First-principles data

Formula & Symmetry & System & Functional & Remark & Result & experiment \\
\hline
Zr$_{3}$CN$_{2}$ & C2/m, no. 12 & - & r2SCAN meta-GGA & - & DOS near E$_{F}$ (about ±0.4 eV) 0.268 states/eV per atom & - \\
Pb$_{2}$AlBiO$_{6}$ & Fm-3m, no. 225 & - & DFT (PBE) & doubtful: it includes the strain energy of another functional's geometry & ΔH$_{f}$ -1.3 eV per atom & - \\
collapsed tetragonal Ca122 & - & -2.4% equibiaxial strain in (110) & DFT (PBEsol) & without LO-TO splitting & ω$_{max}$(Γ) 355 1/cm & - \\
ordered Hf$_{0.5}$Zr$_{0.5}$SiO$_{4}$ & I-4m2, no. 119 & uniaxial strain ε = -1.2% along [100] & DFT (PBE) & - & unit-cell parameter c 6.041 Å; crystallographic density D$_{x}$ 5.710 g/cm3; nearest-neighbor distance averaged over all atoms 1.717 Å; min. Zr–1NN distance 2.117 Å; maximum first-shell bond length around zirconium 2.300 Å; mean transverse strain ε$_{trans}$ 0.221 % & - \\
diplatinum silicide & P6$_{3}$/mmc, no. 194 & external pressure of 20 GPa & WC & - & DOS near E$_{F}$ (about ±0.2 eV) 0.437 states/eV per atom & - \\
AlB$_{2}$N$_{3}$ & Fmm2, no. 42 & - & r2SCAN+rVV10 & - & volume per atom 10 Å³ per atom & - \\
Li$_{2}$Cd$_{2}$NAs & R3m, no. 160 & external pressure of 10 GPa & DFT (PBE) & - & DOS near E$_{F}$ (about ±0.2 eV) 0.091 states/eV per atom & - \\
barium & Im-3m, no. 229 & - & r2SCAN meta-GGA & - & ν$_{H}$ 0.212 & Poisson's ratio = 0.28 (A2, 298 K) \\